Calculations on Zn in place of one Si atom 0.7 Å below the Si/Ti-terminated TiSi(210) surface (axes b < c < a) with BEEF-vdW on rescaled rev-vdW-DF2 geometries (remark: the same calculation in rev-vdW-DF2 missed its lab check on pure metals; run without spin, though it may be magnetic) yield a formation energy of substitutional Zn on the Si site (referenced to the elemental solids) of 1.48 eV and an impurity segregation energy, E(this site) − E(same site type 5.0 Å deep) of 0.20 eV.